HSE06 run on O vacancy occupied by two H in amorphous In-Ga-Zn oxide with In:Ga:Zn = 1:1:2, 8 sampled sites that can trap electrons, Fermi level at the conduction band minimum (remark: a learned potential made the glass; not checked against measurements) finished: share of sites whose stable charge is +2 = 88 %, share of sites whose stable charge is 0 = 12 %
HSE06 run on O vacancy occupied by two H in amorphous In-Ga-Zn oxide with In:Ga:Zn = 4:2:3, 6 sampled sites that can trap electrons, Fermi level at the conduction band minimum (remark: a learned potential made the glass; not checked against measurements) finished: share of sites whose stable charge is +2 = 100 %
r2SCAN run on two H trapped at one O vacancy in amorphous In–Zn–O with an In:Zn cation ratio of 2:1, 8 sampled sites that can trap electrons, Fermi level at the conduction band minimum (remark: a learned potential made the glass; not checked against measurements) finished: share of sites whose stable charge is +2 = 100 %
HSE06 run on missing oxygen atom in amorphous In-Ga-Zn oxide with In, Ga and Zn in the atomic ratio 4:1:1, 23 sampled sites that can trap electrons, Fermi level at the conduction band minimum (remark: a learned potential made the glass; not checked against measurements) finished: share of sites whose stable charge is +2 = 96 %, share of sites whose stable charge is 0 = 4 %
HSE06 run on O vacancy occupied by two H in amorphous In-Ga-Zn oxide with In:Ga:Zn = 5:1:6, 7 sampled sites that can trap electrons, Fermi level at the conduction band minimum (remark: a learned potential made the glass; not checked against measurements) finished: share of sites whose stable charge is +2 = 100 %
HISS run on O vacancy occupied by two H in amorphous In-Ga-Zn oxide with In:Ga:Zn = 10:1:1, 7 sampled sites that can trap electrons, Fermi level at the conduction band minimum (remark: a learned potential made the glass; not checked against measurements) finished: share of sites whose stable charge is +2 = 100 %
r2SCAN run on two H trapped at one O vacancy in amorphous In–Ga–O with an In:Ga cation ratio of 1:1, 8 sampled sites that can trap electrons, Fermi level at the conduction band minimum (remark: a learned potential made the glass; not checked against measurements) finished: share of sites whose stable charge is +2 = 100 %
r2SCAN run on missing oxygen atom in amorphous In-Ga-Zn oxide with In, Ga and Zn in the atomic ratio 1:3:6, 32 sampled sites that can trap electrons, Fermi level at the conduction band minimum (remark: a learned potential made the glass; not checked against measurements) finished: share of sites whose stable charge is +2 = 66 %, share of sites whose stable charge is 0 = 34 %
HSE06 (relaxed in HSE06) run on an O vacancy holding two H in amorphous In-Zn oxide (In:Zn = 5:1), 6 sampled sites that can trap electrons, Fermi level at the conduction band minimum (remark: a learned potential made the glass; not checked against measurements) finished: share of sites whose stable charge is +2 = 100 %
DD-PBE0 run on V_O-2H complex in a-In2O3, 7 sampled sites that can trap electrons, Fermi level at the conduction band minimum (remark: a learned potential made the glass; not checked against measurements) finished: share of sites whose stable charge is +2 = 100 %
HSE06 (relaxed in HSE06) run on oxygen vacancy in amorphous mixed In–Ga oxide, metal ratio In:Ga = 3:1, 25 sampled sites that can trap electrons, Fermi level at the conduction band minimum (remark: a learned potential made the glass; not checked against measurements) finished: share of sites whose stable charge is +2 = 84 %, share of sites whose stable charge is 0 = 16 %
HSE06 run on two H trapped at one O vacancy in amorphous In–Ga–O with an In:Ga cation ratio of 1:5, 8 sampled sites that can trap electrons, Fermi level at the conduction band minimum (remark: a learned potential made the glass; not checked against measurements) finished: share of sites whose stable charge is +2 = 62 %, share of sites whose stable charge is 0 = 38 %
HSE06 run on 2H-filled V_O in a-InGaZnO4 (cooled at 270 K/ps), 8 sampled sites that can trap electrons, Fermi level at the conduction band minimum (remark: a learned potential made the glass; not checked against measurements) finished: share of sites whose stable charge is +2 = 100 %
r2SCAN run on oxygen vacancy in amorphous mixed In–Ga oxide, metal ratio In:Ga = 2:1, 30 sampled sites that can trap electrons, Fermi level at the conduction band minimum (remark: a learned potential made the glass; not checked against measurements) finished: share of sites whose stable charge is +2 = 97 %, share of sites whose stable charge is 0 = 3 %
HSE06 run on two H trapped at one O vacancy in amorphous Ga–Zn–O with an Ga:Zn cation ratio of 1:5, 7 sampled sites that can trap electrons, Fermi level at the conduction band minimum (remark: a learned potential made the glass; not checked against measurements) finished: share of sites whose stable charge is +2 = 57 %, share of sites whose stable charge is 0 = 43 %
HSE06 (relaxed in HSE06) run on missing oxygen atom in amorphous In-Ga-Zn oxide with In, Ga and Zn in the atomic ratio 3:1:1, 29 sampled sites that can trap electrons, Fermi level at the conduction band minimum (remark: a learned potential made the glass; not checked against measurements) finished: share of sites whose stable charge is +2 = 83 %, share of sites whose stable charge is 0 = 17 %